Crystal & Space group & Case & Method & Result & measured \\
\hline
Bi2S3 & P21/m & - & GGA-PBEsol & bulk modulus K 23 GPa & Bi2S3 (Pnma): bulk modulus 36.6 GPa \\
Hf$_4$GaGeB$_2$ & P$\bar{6}$m2 & - & rSCAN & near-Fermi-level density of states (DOS, window half-width ≈ 0.2 eV) 0.416 states/eV per atom & - \\
Ca$_2$YPt$_2$PdGa$_3$ & Amm2 & at 3 GPa & r²SCAN+SOC & near-Fermi-level density of states (DOS, window half-width ≈ 0.2 eV) 0.491 states/eV per atom & - \\
LaNiAs2 & P4/nmm & -1% biaxial strain in the (001) plane & PET-MAD-S 1.6 (machine-learned potential) & E(ε) − E(0) 1.370 meV/atom; average in-plane stress (tensile positive) -1.153 GPa & - \\